According to DFT (r2SCAN), rhombohedral Ca2LaTaO6 [No. 148] has an elastic constant C11 of 250 GPa, an elastic constant C12 of 115 GPa, an elastic constant C13 of 74.5 GPa, an elastic constant C33 of 199 GPa, an elastic constant C44 of 59.3 GPa and an elastic constant C14 of -7.5 GPa.
At the r²SCAN+U level, monoclinic CoAu2F8 [No. 14] shows an elastic constant C46 of 0.1 GPa.
According to DFT (r2SCAN), Y3Pt3Al8 [C2/m] has an elastic constant C11 of 192 GPa, an elastic constant C12 of 77.5 GPa, an elastic constant C13 of 58.3 GPa, an elastic constant C22 of 208 GPa, an elastic constant C23 of 83.9 GPa and an elastic constant C33 of 199 GPa.
At the DFT (r2SCAN) level, rhombohedral BaNi2Zn [No. 166] shows an elastic constant C11 of 149 GPa, an elastic constant C12 of 61.1 GPa, an elastic constant C13 of 24.5 GPa, an elastic constant C33 of 99.1 GPa, an elastic constant C44 of 10.4 GPa and an elastic constant C14 of 0.7 GPa.
According to r²SCAN+rVV10, Ba2CaRh [Immm] has an elastic constant C44 of 7.8 GPa, an elastic constant C55 of 8.3 GPa and an elastic constant C66 of 13.2 GPa.
According to r²SCAN+rVV10, La3AlTiSe7 [P63] has an elastic constant C11 of 81.9 GPa, an elastic constant C12 of 27.9 GPa, an elastic constant C13 of 42.4 GPa, an elastic constant C33 of 80.9 GPa and an elastic constant C44 of 32.8 GPa.
At the DFT (r2SCAN) level, Ca2CuGa2 [C2/m] shows an elastic constant C44 of 34.5 GPa, an elastic constant C55 of 24.2 GPa, an elastic constant C66 of 29.7 GPa, an elastic constant C15 of -3.1 GPa, an elastic constant C25 of 6.6 GPa and an elastic constant C35 of -2.8 GPa.
According to DFT (r2SCAN), CaAg2SnF8 [P2/m] has an elastic constant C44 of 15.6 GPa, an elastic constant C55 of 15.0 GPa, an elastic constant C66 of 29.1 GPa, an elastic constant C15 of -1.3 GPa, an elastic constant C25 of -2.5 GPa and an elastic constant C35 of -7.3 GPa.
According to DFT (r2SCAN), Nd2CoGe2 [C2/m] has an elastic constant C46 of 4.9 GPa.
At the DFT (r2SCAN) level, monoclinic Ti3Nb2C4 [No. 12] shows an elastic constant C11 of 400 GPa, an elastic constant C12 of 111 GPa, an elastic constant C13 of 141 GPa, an elastic constant C22 of 445 GPa, an elastic constant C23 of 108 GPa and an elastic constant C33 of 464 GPa.
At the DFT (r2SCAN) level, orthorhombic TiRu6Si5 [No. 65] shows an elastic constant C44 of 84.7 GPa, an elastic constant C55 of 87.2 GPa and an elastic constant C66 of 178 GPa.
According to DFT (r2SCAN), Y2Si2O7 [Pnma] has an elastic constant C11 of 182 GPa, an elastic constant C12 of 76.9 GPa, an elastic constant C13 of 70.1 GPa, an elastic constant C22 of 214 GPa, an elastic constant C23 of 113 GPa and an elastic constant C33 of 178 GPa.